compound, space group, method, remark, result, experiment
scheelite-type barium tungstate, I41/a, DFT (r2SCAN), -, unit-cell parameter a 5.653 Å; c-axis lattice parameter 12.66 Å; D_calc 6.323 g/cm³; average distance from each atom to its closest neighbor 1.952 Å; mean Ba–neighbor distance (8 nearest neighbors) 2.765 Å, "a = 5.614, c = 12.715 Å (tetragonal), density 6.4 g/cm³ (tetragonal)"
Cd3WN4, I-42m, DFT (r2SCAN), doubtful: two programs disagree under PBEsol, c-axis component of the lattice thermal conductivity tensor at 300 K 12.72 W m⁻¹ K⁻¹, -